Computed values

free-standing 6-cation-layer (10-11) slab of hexagonal P-3m1 La₂O₃, planes indexed in a 3.9 × 3.9 × 6.1 Å lattice, (2×1) surface mesh, loading of 3 HF/55 Å² on each face by r²SCAN+rVV10 (remark: not checked against measurements) => mean cation q_Bader (cation layer 1 from the surface, two-face average) 2.17 e, mean cation q_Bader (cation layer 2 from the surface, two-face average) 2.10 e, mean cation q_Bader (cation layer 3 from the surface, two-face average) 2.08 e
interstitial H near the interface of amorphous Al2O3 on monolayer MoS2, 5.7 Å into the amorphous Al2O3 from interface 2, bonded to 1 O at charge +1, bonded to 2 Al at charge -1 by HSE06+D3(BJ) (remark: one site in one model; its depth differs with its charge; this method missed its lab check) => Hubbard U of the defect level, U_eff, with q = 0 as the middle charge state -4.21 eV
galena (PbS), B dopant on a Pb site by DD-RSH-CAM + a hydrogenic model with r²SCAN's band mass (remark: spin-orbit coupling matters here, and is left out; this method missed its lab check) => (+/0) charge transition level above the VBM 0.59 eV, (+/0) charge transition level below the CBM 0.00 eV
a-InGaZnO₄ (cooling rate 270 K/ps), O atom (neighbours Ga at 1.87 Å (which has 4 O), Zn at 2.01 Å (4 O), Zn at 2.08 Å (4 O), In at 2.30 Å (6 O)), pristine structure from quench run 5, 1 eV line broadening, absolute energy scale set by the measured peak of ZnO by r²SCAN with half a core hole (remark: such values missed their lab check; a learned potential made the glass) => O K-edge absorption onset at a cross section of 0.25 Mb 532.52 eV, O K-edge XAS intensity-weighted average energy (IWAE, 528–548 eV) 538.59 eV, position of the only O K-edge absorption peak 535.8 eV
amorphous indium-zinc oxide (1:5 In:Zn), Zn atom (bonded to 4 O at 1.96 to 2.03 Å), no defects, quench #3 by r2SCAN (remark: such values missed their lab check; a learned potential made the glass) => ⁶⁷Zn NMR quadrupolar coupling parameter C_Q 10.6 MHz, electric field gradient asymmetry parameter 0.85
SiH₃ adsorbate on the Si-terminated (011) surface of IrSi (axis setting b < a < c) precovered with 5.1 F atoms per nm², slab cell with a surface area of 1.57 nm² by rev-vdW-DF2 (remark: this method missed its lab check on clean surfaces) => ΔE_form (ref. SiH₄(g) and H₂(g)) -1.60 eV
amorphous SiO2 with one OH group to six Si (modelled as Si36O75H6), reaction Si-O + H2S → Si-SH + H-O of one molecule with one Si-O bond, at one 1.63 Å bond picked for a low transition state, with the attacked Si bonded to 4 O, and the leaving O to 2 Si at an angle of 136° to the bond by transition-state theory on r²SCAN+rVV10 (remark: not checked against measurements; the glass is a bond-switching model; no tunnelling or back reaction) => decadic logarithm of the kinetic prefactor in s⁻¹ with the zero-point vibrational term at 900 °C 13.0
orthorhombic Hf₀.₅Zr₀.₅O₂(100)/amorphous SiO₂ stack, O atom (bonded to 1 H at 0.98 Å, 1 Si at 1.64 Å and 1 Hf at 2.30 Å; bonded to the added H; 0.7 Å into the amorphous SiO2 from the interface) at an O vacancy with added H (charge +3; 1.4 Å into the amorphous SiO2 from the interface) in a stack by HSE06 ΔSCF (remark: atoms' shifts narrowly missed their lab check; one small model of the interface; the alloy is an ordered stand-in; includes a wider rearrangement of the stack; atoms move off their sites; the passivant doesn't stay bonded at the defect; includes this model's interface dipole) => ΔE_B(O 1s) relative to the mean defect-free o-Hf₀.₅Zr₀.₅O₂ line 3.34 eV
Mo₂C in Pbcn, Hf diffusing by the vacancy mechanism, Mo-site substitution plus Mo vacancy, a < c < b cell convention by r2SCAN => QTAIM charge of Hf in the ground-state configuration 1.63 e, μ(Hf) in the lowest-energy state 0 μ_B, ground-state relaxation volume 0.0 Å³, minimum Hf-C distance in the ground state 2.19 Å
the aqueous cleavage of the Hf-O bond of Hf(OSiH3)2(OH)-OSiH3 (a cluster model of a silicate of Hf) by HF, 3 further explicit waters, etchant at 1 mol/L, a path on which the metal first binds the new group by ωB97M-V/SMD//B3LYP-D4 (remark: this method missed its lab check; includes the metal's uptake of water; the metal may hold too few waters; forms with a further bridge, which can be much lower, were left out) => ΔE_elec of the product complex vs. separated reactants -136.0 kJ mol⁻¹
ZnTe in F-43m, vacancy of Zn next to a vacancy of Zn, in its lowest form at each charge by HSE06 (remark: the pair may not be bound; not checked against measurements) => ε(-3/-4) − E_VBM at ΔV/V = -1.5% (hydrostatic) 1.745 eV, ε(-3/-4) − E_VBM at ΔV/V = +1.5% (hydrostatic) 1.727 eV, (-3/-4) transition level above the valence band maximum under -2% biaxial (001) in-plane strain, for the lowest-energy orientation 1.715 eV, (-3/-4) transition level above the valence band maximum under +2% biaxial (001) in-plane strain, for the lowest-energy orientation 1.633 eV, thermodynamic transition level (-3/-4) relative to the valence band maximum, uniaxial stress along [110] giving -1% strain, energetically preferred orientation 1.713 eV, thermodynamic transition level (-3/-4) relative to the valence band maximum, uniaxial stress along [110] giving +1% strain, energetically preferred orientation 1.719 eV
amorphous GeO2, one H2O molecule, at one cell's lowest site, centred 1.74 Å from the nearest atom of the undisturbed glass, closest contact H to O 1.75 Å by r²SCAN+rVV10 (remark: not checked against measurements; a learned potential made the glass) => E_sol (vs. free gas, < 0 if bound) -0.75 eV, E_sol(with ZPE) − E_sol(without ZPE) 0.12 eV